First-principles data

1. amorphous In-Ga-Zn oxide (In:Ga:Zn = 2:3:1), O atom (neighbours Ga at 1.86 Å (which has 4 O), Ga at 1.91 Å (4 O), In at 2.10 Å (5 O); 1.48 Å from the defect) at an O vacancy (charge +2; the missing O was bonded to 1 In and 2 Ga; nearest metals Ga at 1.9 Å, In at 2.0 Å, Ga at 2.2 Å, In at 2.9 Å and Ga at 3.6 Å): HSE06 ΔSCF on r2SCAN geometries (remark: not checked against measurements; a learned potential made the glass; includes a lasting rearrangement of the glass; without the cell's charged background, about 0.2 eV higher per unit of positive charge) O 1s XPS binding energy shift vs. the mean over O atoms in the defect-free film 0.82 eV